[HSE06 hybrid DFT] cubic Sc₂O₃ [#206], defect pair of magnesium on the scandium site and a vacancy on the oxygen sublattice: charge-state transition level (0/+1) referenced to the VBM = 3.92 eV, charge-state transition level (0/+1) under the CBM = 1.78 eV, charge-state transition level (-1/0) referenced to the VBM = 4.65 eV, charge-state transition level (-1/0) under the CBM = 1.04 eV
[r2SCAN+rVV10 with HSE06 band edges] Cs₂CdSn₃Se₈ [#19], cobalt on the tin site, 4a (0.23, 0.43, 0.98): unpaired-spin count for q = +1 = 0.00, unpaired-spin count for q = -1 = 4, unpaired-spin count for q = -2 = 3